Calculated properties

r2SCAN meta-GGA run on RuTcZr2 [Fm-3m, no. 225] finished: Zr 4d PDOS at E_F (states/eV/Zr atom) = 0.27, Tc 4d PDOS at E_F (states/eV/Tc atom) = 0.38, Ru 4d PDOS at E_F (states/eV/Ru atom) = 0.28
r2SCAN meta-GGA run on GaZn3Hf2 [Pmm2, no. 25] finished: Hf 5d PDOS at E_F (states/eV/Hf atom) = 0.87, Zn 3d PDOS at E_F (states/eV/Zn atom) = 0.017, Ga 4s PDOS at E_F (states/eV/Ga atom) = 0.006, Ga 4p PDOS at E_F (states/eV/Ga atom) = 0.14